Computed values

Ti-Cu-Al compound TiCu4Al3 (I4/mmm, tetragonal) by rVV10 => N(E) within ~0.2 eV of EF 0.625 states/eV per atom